DFT results

Formula	Symmetry	Case	Functional	Result
AlLiS₂	P3m1	-	SevenNet-l3i5 (machine-learned potential)	elastic constant C44 7.07 GPa
AlGaO₆Sc₂	P6̄m2	pressure: 4 GPa	LDA	change in volume -1.798 %